Relaxed structures from a DFT study of interstitial H at the P core of the Lomer edge dislocation in InP (F-43m)

They can include metastable forms and reference structures, such as a clean host or a free molecule. Learned potentials proposed many of the starting structures, and made any amorphous part.

The defect in the dipole's cell (HIn280P280, charge +1), relaxed in r2SCAN:
561
Lattice="20.6708 -20.9767 -2.0937 20.6722 20.9767 2.0832 0 0 16.707" pbc="T T T"
P 18.747 -17.194 0.009
P 22.913 -17.222 0.017
In 21.266 -12.765 0.003
In 25.4 -12.797 -0.003
In 17.207 -12.636 -0.001
In 13.13 -12.442 -0.005
P 23.35 -11.258 -0.003
P 27.557 -11.347 -0.007
P 19.284 -11.199 -0.002
P 11.02 -11.094 -0.003
P 15.23 -11.094 -0.003
In 8.949 -6.916 -0.001
In 13.09 -6.914 -0.003
In 17.187 -6.831 -0.003
In 21.198 -6.739 -0.004
In 25.351 -6.737 -0.006
In 29.569 -6.66 -0.01
In 33.779 -6.674 -0.012
P 11.018 -5.534 -0.002
P 6.929 -5.433 0
P 15.109 -5.434 -0.003
P 19.124 -5.227 -0.004
P 23.235 -5.225 -0.006
P 27.41 -5.177 -0.009
P 35.952 -5.195 -0.023
P 31.682 -5.067 -0.013
In 9.66 -1.227 -0.002
In 12.397 -1.229 -0.002
In 1.637 -0.782 0.028
In 5.749 -0.849 0.003
In 16.321 -0.849 -0.004
In 20.476 -0.768 -0.005
In 24.685 -0.736 -0.007
In 34.406 -0.674 -0.01
In 28.964 -0.648 -0.01
In 20.771 -18.683 0.076
In 38.878 -0.387 0.48
P 20.251 -20.197 2.103
In 23.146 -15.756 2.11
In 19.007 -15.722 2.101
P 25.298 -14.298 2.091
P 21.119 -14.241 2.092
P 17.117 -14.071 2.088
In 19.295 -9.75 2.087
In 23.363 -9.756 2.086
In 27.545 -9.798 2.082
In 11.02 -9.689 2.085
In 15.215 -9.688 2.086
P 8.919 -8.322 2.087
P 13.119 -8.321 2.085
P 17.271 -8.252 2.086
P 25.452 -8.255 2.083
P 21.314 -8.218 2.085
P 29.62 -8.209 2.079
In 11.023 -4.127 2.087
In 7.071 -4.019 2.09
In 14.982 -4.018 2.086
In 18.897 -3.765 2.084
In 23.013 -3.739 2.083
In 27.254 -3.665 2.08
In 36.086 -3.666 2.055
In 31.666 -3.521 2.076
P 9.074 -2.574 2.087
P 12.973 -2.579 2.087
P 5.264 -2.276 2.091
P 16.789 -2.28 2.084
P 20.881 -2.221 2.083
P 25.045 -2.207 2.082
P 38.371 -2.225 2.127
P 29.357 -2.116 2.079
P 34.008 -2.113 2.085
In 8.52 2.008 2.09
In 13.545 2.003 2.084
In 4.241 2.185 2.101
In 17.835 2.178 2.082
In 22.014 2.211 2.082
In 26.105 2.25 2.081
In 37.282 2.303 2.111
In 29.922 2.754 2.075
In 33.468 2.758 2.082
P 11.027 3.207 2.086
P 6.476 3.614 2.091
P 15.588 3.609 2.083
P 19.857 3.714 2.082
P 23.989 3.764 2.082
P 27.815 4.067 2.078
P 35.564 4.091 2.077
P 31.695 4.472 2.077
In 8.943 8.006 2.086
In 13.099 8.003 2.082
In 17.32 8.167 2.081
In 21.455 8.198 2.082
In 25.508 8.329 2.081
In 29.583 8.531 2.08
P 11.021 9.601 2.083
P 15.161 9.624 2.08
P 19.369 9.71 2.082
P 23.432 9.774 2.082
P 27.482 9.879 2.082
In 25.527 14.144 2.084
In 17.35 14.227 2.078
In 21.518 14.231 2.087
P 19.471 15.75 2.107
P 23.586 15.752 2.089
P 35.977 -5.174 4.146
In 20.716 -18.746 4.194
P 22.872 -17.252 4.181
P 18.735 -17.203 4.18
In 21.264 -12.764 4.18
In 25.402 -12.794 4.18
In 17.206 -12.636 4.178
In 13.128 -12.441 4.174
P 23.35 -11.258 4.175
P 27.559 -11.345 4.173
P 19.283 -11.197 4.176
P 11.018 -11.093 4.174
P 15.228 -11.093 4.174
In 8.952 -6.918 4.176
In 13.092 -6.915 4.174
In 17.188 -6.831 4.174
In 21.2 -6.739 4.173
In 25.355 -6.735 4.171
In 29.577 -6.656 4.167
In 33.8 -6.655 4.156
P 11.02 -5.534 4.175
P 6.933 -5.435 4.178
P 15.111 -5.434 4.174
P 19.125 -5.228 4.173
P 23.237 -5.225 4.171
P 27.414 -5.176 4.168
P 31.691 -5.063 4.166
In 9.658 -1.225 4.176
In 12.396 -1.228 4.175
In 1.59 -0.758 4.199
In 5.738 -0.848 4.182
In 16.321 -0.849 4.173
In 20.476 -0.768 4.171
In 24.684 -0.736 4.17
In 38.72 -0.72 4.225
In 28.963 -0.646 4.169
In 34.418 -0.639 4.173
P 7.942 0.619 4.177
P 14.111 0.615 4.173
P 3.767 0.74 4.185
P 18.292 0.735 4.171
P 22.486 0.766 4.171
P 26.7 0.827 4.17
P 36.699 0.834 4.169
P 30.579 1.375 4.167
P 32.812 1.381 4.17
In 11.026 4.801 4.174
In 6.662 5.106 4.181
In 15.394 5.099 4.171
In 19.594 5.188 4.17
In 23.715 5.231 4.17
In 27.698 5.505 4.167
In 35.69 5.522 4.175
In 31.692 5.829 4.166
P 8.925 6.443 4.175
P 13.127 6.439 4.171
P 17.437 6.661 4.17
P 21.606 6.724 4.17
P 25.599 6.894 4.169
P 29.587 7.137 4.168
P 33.795 7.141 4.167
In 11.015 11.16 4.171
In 15.165 11.17 4.168
In 19.354 11.21 4.17
In 23.421 11.218 4.171
In 27.497 11.283 4.17
P 17.263 12.716 4.168
P 25.442 12.723 4.172
P 13.089 12.76 4.17
P 21.4 12.755 4.174
In 19.751 17.228 4.193
In 23.84 17.204 4.182
P 21.858 18.762 4.193
In 36.116 -3.666 6.24
P 20.238 -20.207 6.268
In 23.129 -15.776 6.269
In 19.005 -15.731 6.266
P 25.284 -14.309 6.263
P 21.114 -14.245 6.265
P 17.117 -14.075 6.264
In 23.363 -9.755 6.262
In 27.548 -9.796 6.259
In 11.021 -9.69 6.264
In 15.215 -9.689 6.263
In 19.295 -9.749 6.264
P 8.92 -8.324 6.265
P 13.119 -8.321 6.263
P 17.27 -8.252 6.263
P 25.453 -8.254 6.259
P 21.314 -8.217 6.262
P 29.622 -8.207 6.256
In 11.022 -4.127 6.263
In 7.068 -4.018 6.266
In 14.98 -4.017 6.263
In 18.897 -3.765 6.261
In 23.014 -3.739 6.259
In 27.257 -3.663 6.257
In 31.682 -3.51 6.253
P 9.072 -2.575 6.263
P 12.972 -2.578 6.264
P 5.259 -2.279 6.268
P 16.789 -2.28 6.261
P 20.881 -2.221 6.26
P 25.046 -2.207 6.258
P 38.345 -2.221 6.264
P 29.361 -2.116 6.256
P 34.021 -2.115 6.252
In 8.512 2.007 6.266
In 13.543 2.004 6.261
In 4.223 2.186 6.274
In 17.834 2.178 6.259
In 22.012 2.211 6.259
In 26.103 2.25 6.258
In 37.288 2.266 6.262
In 29.916 2.76 6.255
In 33.468 2.766 6.258
P 11.024 3.205 6.262
P 6.465 3.611 6.267
P 15.587 3.608 6.259
P 19.856 3.714 6.259
P 23.987 3.765 6.259
P 27.81 4.071 6.257
P 35.576 4.077 6.256
P 31.691 4.475 6.256
In 8.944 8.007 6.264
In 13.101 8.004 6.259
In 17.321 8.167 6.258
In 21.455 8.198 6.258
In 25.509 8.328 6.258
In 29.583 8.53 6.257
P 11.023 9.601 6.259
P 15.162 9.624 6.256
P 19.369 9.711 6.258
P 23.433 9.772 6.259
P 27.482 9.879 6.258
In 25.533 14.14 6.263
In 17.362 14.234 6.254
In 21.524 14.227 6.265
P 19.485 15.746 6.27
P 23.594 15.746 6.268
In 25.397 -12.799 8.349
P 23.349 -11.259 8.349
P 27.555 -11.348 8.346
In 21.199 -6.738 8.35
In 25.354 -6.735 8.347
In 29.576 -6.655 8.343
In 33.795 -6.66 8.33
P 19.125 -5.227 8.349
P 23.236 -5.224 8.348
P 27.413 -5.176 8.345
P 35.968 -5.186 8.319
P 31.69 -5.063 8.338
In 16.32 -0.848 8.349
In 20.475 -0.768 8.348
In 24.683 -0.735 8.346
In 38.708 -0.724 8.326
In 28.962 -0.646 8.343
In 34.417 -0.642 8.338
P 14.109 0.615 8.35
P 18.291 0.735 8.348
P 22.484 0.766 8.347
P 26.699 0.827 8.346
P 36.69 0.833 8.343
P 30.576 1.376 8.343
P 32.809 1.379 8.342
In 11.023 4.8 8.35
In 15.392 5.098 8.347
In 19.593 5.188 8.347
In 23.714 5.231 8.347
In 27.695 5.507 8.346
In 35.689 5.518 8.344
In 31.69 5.831 8.345
P 8.92 6.439 8.349
P 13.125 6.438 8.347
P 17.436 6.66 8.346
P 21.605 6.724 8.347
P 25.596 6.896 8.347
P 29.585 7.138 8.346
P 33.795 7.14 8.345
In 11.02 11.165 8.344
In 15.168 11.173 8.343
In 19.355 11.211 8.346
In 23.423 11.216 8.349
In 27.499 11.281 8.348
P 17.265 12.718 8.342
P 13.094 12.767 8.336
In 20.708 -18.753 8.351
P 22.865 -17.258 8.354
P 18.732 -17.204 8.353
In 21.264 -12.765 8.351
In 17.205 -12.638 8.351
In 13.13 -12.445 8.352
P 19.282 -11.199 8.352
P 11.02 -11.095 8.353
P 15.228 -11.094 8.351
In 8.95 -6.917 8.353
In 13.091 -6.914 8.351
In 17.187 -6.83 8.351
P 11.019 -5.534 8.352
P 6.932 -5.434 8.354
P 15.11 -5.434 8.351
In 9.655 -1.225 8.352
In 12.393 -1.227 8.352
In 1.578 -0.763 8.361
In 5.732 -0.847 8.356
P 7.938 0.618 8.353
P 3.759 0.737 8.358
In 6.655 5.103 8.355
P 25.444 12.721 8.351
P 21.404 12.752 8.352
In 19.714 17.232 8.358
In 23.827 17.211 8.355
P 21.841 18.757 8.358
P 20.232 -20.21 10.442
In 23.133 -15.773 10.434
In 19.007 -15.724 10.431
P 25.287 -14.308 10.437
P 21.117 -14.244 10.44
P 17.115 -14.075 10.441
In 19.294 -9.75 10.439
In 23.361 -9.756 10.437
In 27.543 -9.799 10.433
In 11.019 -9.688 10.44
In 15.215 -9.689 10.44
P 8.918 -8.322 10.441
P 13.118 -8.321 10.44
P 17.27 -8.252 10.439
P 25.449 -8.255 10.435
P 21.313 -8.217 10.438
P 29.617 -8.211 10.429
In 11.02 -4.126 10.44
In 7.065 -4.017 10.442
In 14.979 -4.016 10.44
In 18.895 -3.764 10.438
In 23.012 -3.739 10.436
In 27.254 -3.664 10.433
In 36.103 -3.671 10.4
In 31.675 -3.516 10.427
P 9.07 -2.574 10.44
P 12.97 -2.578 10.441
P 5.256 -2.278 10.444
P 16.788 -2.28 10.438
P 20.88 -2.221 10.437
P 25.044 -2.207 10.435
P 38.336 -2.224 10.383
P 29.358 -2.116 10.431
P 34.013 -2.118 10.422
In 8.508 2.006 10.441
In 13.542 2.004 10.438
In 4.217 2.182 10.444
In 17.833 2.178 10.436
In 22.011 2.211 10.435
In 26.102 2.251 10.434
In 37.282 2.268 10.424
In 29.915 2.76 10.431
In 33.466 2.764 10.427
P 11.022 3.205 10.438
P 6.46 3.61 10.443
P 15.586 3.608 10.436
P 19.855 3.715 10.436
P 23.986 3.765 10.435
P 27.809 4.071 10.434
P 35.572 4.079 10.431
P 31.69 4.475 10.432
In 8.941 8.004 10.435
In 13.1 8.003 10.434
In 17.321 8.167 10.434
In 21.456 8.198 10.435
In 25.508 8.328 10.437
In 29.583 8.531 10.436
P 11.019 9.596 10.427
P 15.162 9.623 10.43
P 19.37 9.709 10.433
P 23.432 9.773 10.439
P 27.482 9.879 10.438
In 25.529 14.143 10.438
In 17.36 14.234 10.431
In 21.521 14.23 10.439
P 19.482 15.744 10.441
P 23.59 15.749 10.441
P 35.925 -5.248 12.442
In 38.689 -0.701 12.409
In 20.722 -18.715 12.494
P 18.74 -17.187 12.53
P 22.883 -17.248 12.527
In 21.264 -12.765 12.527
In 25.399 -12.798 12.524
In 17.208 -12.637 12.528
In 13.129 -12.442 12.526
P 23.349 -11.259 12.526
P 27.556 -11.348 12.522
P 19.284 -11.198 12.528
P 11.019 -11.093 12.528
P 15.23 -11.095 12.528
In 8.947 -6.916 12.53
In 13.089 -6.914 12.528
In 17.186 -6.83 12.527
In 21.197 -6.739 12.526
In 25.349 -6.737 12.523
In 29.566 -6.659 12.518
In 33.757 -6.7 12.488
P 11.017 -5.534 12.528
P 6.927 -5.433 12.53
P 15.108 -5.434 12.527
P 19.123 -5.227 12.526
P 23.234 -5.224 12.525
P 27.407 -5.176 12.521
P 31.678 -5.07 12.513
In 9.653 -1.225 12.529
In 12.391 -1.227 12.528
In 1.576 -0.765 12.531
In 5.729 -0.848 12.532
In 16.319 -0.848 12.526
In 20.474 -0.768 12.525
In 24.682 -0.735 12.522
In 34.404 -0.65 12.506
In 28.96 -0.646 12.517
P 7.935 0.618 12.53
P 14.108 0.615 12.526
P 3.755 0.736 12.535
P 18.29 0.735 12.524
P 22.484 0.766 12.524
P 26.698 0.827 12.522
P 36.679 0.84 12.519
P 30.577 1.374 12.519
P 32.81 1.379 12.516
In 11.023 4.801 12.525
In 6.657 5.104 12.528
In 15.392 5.099 12.524
In 19.593 5.188 12.524
In 23.714 5.231 12.524
In 27.697 5.505 12.524
In 35.692 5.51 12.523
In 31.692 5.829 12.521
P 8.921 6.441 12.526
P 13.125 6.439 12.523
P 17.436 6.661 12.523
P 21.605 6.724 12.524
P 25.598 6.894 12.525
P 29.587 7.136 12.524
P 33.799 7.135 12.524
In 11.007 11.15 12.514
In 15.165 11.168 12.518
In 19.355 11.208 12.521
In 23.419 11.221 12.527
In 27.495 11.285 12.526
P 13.078 12.743 12.497
P 17.265 12.712 12.516
P 25.44 12.725 12.528
P 21.398 12.757 12.529
In 19.709 17.234 12.525
In 23.824 17.212 12.528
P 21.836 18.757 12.532
P 38.217 -2.421 14.312
In 35.962 -3.794 14.53
In 23.137 -15.766 14.616
In 19.013 -15.724 14.626
P 25.291 -14.305 14.614
P 21.12 -14.241 14.619
P 17.121 -14.075 14.617
In 19.295 -9.75 14.617
In 23.361 -9.757 14.615
In 27.543 -9.799 14.611
In 11.019 -9.688 14.616
In 15.215 -9.688 14.615
P 8.918 -8.322 14.618
P 13.118 -8.321 14.616
P 17.27 -8.252 14.616
P 25.45 -8.256 14.612
P 21.313 -8.218 14.615
P 29.617 -8.21 14.607
In 11.017 -4.126 14.617
In 7.061 -4.016 14.618
In 14.978 -4.017 14.616
In 18.894 -3.764 14.614
In 23.01 -3.739 14.613
In 27.247 -3.666 14.609
In 31.65 -3.522 14.603
P 9.066 -2.574 14.617
P 12.969 -2.58 14.616
P 5.249 -2.276 14.623
P 16.787 -2.28 14.614
P 20.878 -2.221 14.613
P 25.041 -2.207 14.611
P 29.348 -2.116 14.607
P 33.986 -2.121 14.594
In 8.514 2.007 14.616
In 13.543 2.004 14.614
In 4.23 2.183 14.617
In 17.834 2.178 14.613
In 22.014 2.211 14.612
In 26.105 2.25 14.611
In 37.318 2.265 14.595
In 29.924 2.755 14.611
In 33.475 2.762 14.6
P 11.024 3.207 14.615
P 6.467 3.612 14.618
P 15.587 3.609 14.613
P 19.857 3.714 14.612
P 23.989 3.764 14.612
P 27.816 4.067 14.612
P 35.589 4.063 14.611
P 31.698 4.471 14.609
In 8.942 8.005 14.614
In 13.098 8.003 14.611
In 17.32 8.167 14.612
In 21.455 8.198 14.613
In 25.507 8.329 14.613
In 29.582 8.531 14.612
P 11.019 9.6 14.61
P 15.16 9.623 14.609
P 19.368 9.711 14.612
P 23.431 9.774 14.615
P 27.481 9.879 14.613
In 25.523 14.147 14.616
In 17.357 14.223 14.606
In 21.509 14.237 14.615
P 19.468 15.762 14.626
P 23.581 15.754 14.619
P 20.377 -20.113 14.664
H 38.015 -1.55 15.419
P 7.947 0.62 16.708
P 14.111 0.615 16.703
P 3.783 0.745 16.714
P 18.292 0.735 16.701
P 22.486 0.766 16.701
P 26.702 0.827 16.699
P 36.727 0.83 16.691
P 30.594 1.365 16.696
P 32.831 1.377 16.693
In 11.025 4.801 16.703
In 6.66 5.104 16.707
In 15.393 5.099 16.701
In 19.594 5.188 16.701
In 23.715 5.23 16.701
In 27.698 5.506 16.699
In 35.694 5.519 16.687
In 31.694 5.829 16.697
P 8.924 6.442 16.704
P 13.125 6.44 16.701
P 17.436 6.661 16.7
P 21.606 6.723 16.701
P 25.599 6.894 16.7
P 29.589 7.136 16.699
P 33.798 7.139 16.697
In 11.012 11.157 16.7
In 15.16 11.169 16.697
In 19.353 11.21 16.701
In 23.418 11.222 16.702
In 27.495 11.284 16.701
P 17.26 12.714 16.698
P 25.439 12.724 16.703
P 13.083 12.758 16.694
P 21.396 12.759 16.703
In 19.732 17.217 16.738
In 23.815 17.214 16.707
P 21.826 18.775 16.721
